[PBE0@PBE] Rb2PbGeO4 in #5, on the lattice of Cs2PbGeO4: calculated direct band gap = 4.648 eV
[GGA-PBEsol] Mn2CoNi in P2/m, -2.4% biaxial strain in the (001) plane: largest Co–ligand distance in the first coordination shell = 2.446 Å, (001) out-of-plane strain = 1.169 %